1. Ra₃Ti₂O₇ (010) surface [Fmm2]: DFT (r2SCAN) surface energy 0.3 J/m2
2. ZrTiPd [P4/nmm]: r2SCAN, with faces that a learned potential relaxed and DFT didn't formation energy of a 5 nm particle, from slabs that a learned potential relaxed and DFT didn't -0.157 eV per atom
3. Bi3Nb12ReO36 [P1]: DFT (r2SCAN) density 6.22 g/cm³, energy above competing phases 62 meV/atom, cohesive energy 6.28 eV/atom
4. orthorhombic calcium titanium trioxide: HSEsol net magnetic moment 0.0 μB/atom
5. ZrTi₂ (202̄1) surface [P6/mmm]: DFT (r2SCAN) surface energy 1.9 J/m2
6. hafnium triselenide (HfSe₃) [P2₁/m]: the single-layer tool (HSE06, on r2SCAN+rVV10's structure) band gap of a free layer in HSE06 1.18 eV
7. Mn₂Fe₅Al [I4/mmm]: DFT (r2SCAN) mean energy of a set of vacancies 1.69 eV
8. Cu₂PSe₄ [I4̄2m]: DFT (r2SCAN) volume 23 Å³/atom